Computed values

La₃Pd₂₀Si₆ (Fm-3m, cubic) was studied in DFT (r2SCAN), where its permittivity at 633 nm (ε1) equals -1.6 and its permittivity at 633 nm (ε2) equals 17.
InIr₄Sb₃Sr₂ (P-4m2, tetragonal) was studied in DFT (r2SCAN), where its permittivity at 633 nm (ε1) equals -1.7 and its permittivity at 633 nm (ε2) equals 14.
Ca₂InPt₄Sn₃ (P-4m2, tetragonal) was studied in DFT (r2SCAN), where its permittivity at 633 nm (ε1) equals -8.0 and its permittivity at 633 nm (ε2) equals 11.
Within DFT (r2SCAN), B₂Nb₅Sb (I4/mcm, tetragonal) is found to have a permittivity at 633 nm (ε1) of 3.9 and a permittivity at 633 nm (ε2) of 22.
Cu8Ge2Si (Immm) was studied in DFT (r2SCAN), where its permittivity at 633 nm (ε1) equals -4.5 and its permittivity at 633 nm (ε2) equals 8.1.
Within DFT (r2SCAN), O₇SeY₃ (C222₁, orthorhombic) is found to have a permittivity at 633 nm (ε1) of 4.8 and a permittivity at 633 nm (ε2) of 0.14.
Within DFT (r2SCAN), SrPd2GaAl (P4/nmm) is found to have a permittivity at 633 nm (ε1) of -13 and a permittivity at 633 nm (ε2) of 9.7.
Cu₃Ga₄NiY₂ (P-4m2, tetragonal) was studied in DFT (r2SCAN), where its permittivity at 633 nm (ε1) equals -8.4 and its permittivity at 633 nm (ε2) equals 10.
FePd5Au2 (I4/mmm) was studied in DFT (r2SCAN), where its permittivity at 633 nm (ε1) equals -10 and its permittivity at 633 nm (ε2) equals 19.
Within DFT (r2SCAN), Bi₂Hf₄PSb (P-3m1, trigonal) is found to have a permittivity at 633 nm (ε1) of 3.4 and a permittivity at 633 nm (ε2) of 15.
Within DFT (r2SCAN), Ti4GaSiC2 (P-6m2) is found to have a permittivity at 633 nm (ε1) of 1.4 and a permittivity at 633 nm (ε2) of 18.
Within DFT (r2SCAN), Al₇Ca₂ (R-3m, rhombohedral) is found to have a permittivity at 633 nm (ε1) of -14 and a permittivity at 633 nm (ε2) of 27.
Within DFT (r2SCAN), NiCu5Zn4 (P4/mmm) is found to have a permittivity at 633 nm (ε1) of -19 and a permittivity at 633 nm (ε2) of 9.3.
C15 PuRu₂ was studied in DFT (r2SCAN), where its permittivity at 633 nm (ε1) equals -6.7 and its permittivity at 633 nm (ε2) equals 34.
Within r²SCAN+rVV10, HfSb₆Y₅ (C2/m, monoclinic) is found to have a permittivity at 633 nm (ε1) of 9.9 and a permittivity at 633 nm (ε2) of 13.
Within DFT (r2SCAN), Ag₂F₄Na (I4₁/amd, tetragonal) is found to have a permittivity at 633 nm (ε1) of 2.7 and a permittivity at 633 nm (ε2) of 0.26.
BiSb₂Se₃Y₆ (C2/m, monoclinic) was studied in r²SCAN+rVV10, where its permittivity at 633 nm (ε1) equals 5.7 and its permittivity at 633 nm (ε2) equals 5.8.
Ag₄Au₄Cu (I4/mmm, tetragonal) was studied in DFT (r2SCAN), where its permittivity at 633 nm (ε1) equals -14 and its permittivity at 633 nm (ε2) equals 2.6.
Within DFT (r2SCAN), Ir₃La₃Si₇ (Amm2, orthorhombic) is found to have a permittivity at 633 nm (ε1) of -2.4 and a permittivity at 633 nm (ε2) of 17.
Within DFT (r2SCAN), Ni2InAl (P4/mmm) is found to have a permittivity at 633 nm (ε1) of 4.1 and a permittivity at 633 nm (ε2) of 12.
B₄CrV₃ (Pmm2, orthorhombic) was studied in DFT (r2SCAN), where its permittivity at 633 nm (ε1) equals -2.1 and its permittivity at 633 nm (ε2) equals 22.
Within DFT (r2SCAN), Co₆Si₆Y (P6/mmm, hexagonal) is found to have a permittivity at 633 nm (ε1) of 0.09 and a permittivity at 633 nm (ε2) of 10.
Within DFT (r2SCAN), Pt₆SnTe₂ (I4mm, tetragonal) is found to have a permittivity at 633 nm (ε1) of 2.8 and a permittivity at 633 nm (ε2) of 32.
PdSr₃Zn (P2₁/m, monoclinic) was studied in DFT (r2SCAN), where its permittivity at 633 nm (ε1) equals -5.2 and its permittivity at 633 nm (ε2) equals 9.9.
Within DFT (r2SCAN), ordered W₀.₅Mo₀.₅ (Cmmm, orthorhombic) is found to have a permittivity at 633 nm (ε1) of 6.0 and a permittivity at 633 nm (ε2) of 30.
As₄Ca₂TiZr (P2/m, monoclinic) was studied in DFT (r2SCAN), where its permittivity at 633 nm (ε1) equals 2.4 and its permittivity at 633 nm (ε2) equals 9.1.
CoNi (Pmma) was studied in DFT (r2SCAN), where its permittivity at 633 nm (ε1) equals -17 and its permittivity at 633 nm (ε2) equals 32.
Within DFT (r2SCAN), AgCa₂In (P4/mmm, tetragonal) is found to have a permittivity at 633 nm (ε1) of -4.4 and a permittivity at 633 nm (ε2) of 7.8.
Within DFT (r2SCAN), Pd₃Se₂ (R32, rhombohedral) is found to have a permittivity at 633 nm (ε1) of -3.9 and a permittivity at 633 nm (ε2) of 16.
Within DFT (r2SCAN), WRh2Ir (Amm2) is found to have a permittivity at 633 nm (ε1) of 20 and a permittivity at 633 nm (ε2) of 41.
Within DFT (r2SCAN), Ca₃PtSr (Cmmm, orthorhombic) is found to have a permittivity at 633 nm (ε1) of -7.6 and a permittivity at 633 nm (ε2) of 7.6.
Within DFT (r2SCAN), B₂MgRu₅Zr₂ (P4/mbm, tetragonal) is found to have a permittivity at 633 nm (ε1) of 4.6 and a permittivity at 633 nm (ε2) of 18.